First-principles data

Compound, Space group, Theory, Remark, Result
Ruddlesden-Popper SnBa2O4, #139, DFT-PBEsol, without LO-TO splitting, highest phonon wavenumber at q = 0 (without LO–TO splitting) 605 cm⁻¹
tetragonal Cu2BaS2, -, r2SCAN+rVV10, doubtful, directional harmonic mean hole mass ⟨1/mh*⟩⁻¹ 0.480 m_e